{"compound": "V_O+NH near the interface of amorphous HfO2 on amorphous InGa3Zn2O8", "system": "d_int = 0.2 Å (in a-HfO2, from interface #1)", "method": "TASK", "remark": "one site in one model; a metastable level in HSE06; the glass itself may hold the carrier; the passivant doesn't stay bonded at the defect; includes a wider rearrangement of the stack; the same calculation in HSE06 missed its lab check", "(+4/+3) charge transition level above the a-InGa3Zn2O8 VBM [eV]": 2.17, "(+3/+2) charge transition level above the a-InGa3Zn2O8 VBM [eV]": 2.11}
{"compound": "Ga on Al's site near the interface of amorphous Al2O3 on amorphous InGa3Zn2O8", "system": "2.0 Å into the amorphous Al2O3 from interface 2, at a site bonded to 4 O", "method": "DFT-r2SCAN", "remark": "one site in one model; one charge is only metastable; the glass itself may hold the carrier; the same calculation in HSE06 missed its lab check", "(+1/0) charge transition level above the a-InGa3Zn2O8 VBM [eV]": 0.13}